Calculated properties

formula  case  functional  quadrupole coupling eQVzz/h of ¹¹B [MHz]  net spin on the atom (in its Voronoi cell) [electrons]
aluminum nitride (AlN)  substitutional B on the Al site paired with substitutional Zr on the Al site, charge 0, spin 1/2, about C1 symmetry, nucleus: B with 4 N at 1.59 to 1.72 Å, part of the defect, 3.15 Å from the atom with the most spin  r2SCAN on HSE06 geometries  0.56  0.023